formula; symmetry; system; functional; remark; result
SrGeP2O8; C2/m; -; HSE06; -; "computed widest gap near the Fermi level 6.450 eV; computed gap between filled and empty levels 6.450 eV"
(110) Fe5PtPdNi3 surface; P4mm; 5.5 Å thick; PBEsol; -; "density of states within about 0.2 eV of the Fermi level 0.946 states/eV per atom; largest spin moment on one atom 3.191 μB"
(110) W3GeSi5 surface; I4mm; 9.1 Å thick; HSE06; doubtful: it includes the strain energy of another functional's geometry; surface energy 2.48 J/m2
(100) Ca2Pd2Cu surface; Immm; 8.5 Å thick; WC; -; computed band gap 0.00 eV
(110) Fe5Co3PdNi surface; P4mm; 7.6 Å thick; PBEsol; doubtful; "density of states within about 0.2 eV of the Fermi level 0.856 states/eV per atom; spin polarisation near the Fermi level -56.24 %"
Pt5Ni; Pm; -; PBEsol; -; "density of states within about 0.4 eV of the Fermi level 1.607 states/eV per atom; spin polarisation near the Fermi level -22.08 %; shear modulus (Hill average) 64.10 GPa; Young's modulus (Hill average) 178.1 GPa; largest spin moment on one atom 0.847 μB; Poisson's ratio (Hill average) 0.389"
FrAg3S2; P-3m1; neutral native Ag interstitial, 36-atom host supercell, chemical potentials taken from the elemental phases; HSE06; doubtful: it includes the strain energy of another functional's geometry; defect formation energy 1.58 eV
K2NiF4-type Ba2ZrO4; -; W at the Zr position, 1/5 substitution; MS0; doubtful: differences from other cells or methods may come from unequal k-meshes, smearings or other settings; largest spin moment on one atom 1.283 μB
(110) MgY2Sc surface; P4mm; 12.4 Å thick; PET-OMat-S (machine-learned potential); -; surface energy 0.85 J/m2
La2Cu6P3; P-62m; -; r²SCAN+SOC; doubtful: it includes the strain energy of another functional's geometry; energy of formation -0.66 eV/atom
Cd2Hg2ZnSe5; Cm; -; MACE-MPA-0 (machine-learned potential); -; volume 29.1 Å³/atom
HfZrTi2As2; I4mm; neutral antisite Ti on the Zr sublattice, 30-atom simulation cell; PBEsol; -; density of states within about 0.4 eV of the Fermi level 0.593 states/eV per atom